When Al3Ru4Ge (Pmmm) is calculated with LDA+SOC (remark: doubtful: it includes the strain energy of another functional's geometry), the enthalpy of formation is -0.57 eV per atom.
When ZnRhZrMg (F-43m) is calculated with rSCAN, the enthalpy of formation is -0.50 eV per atom.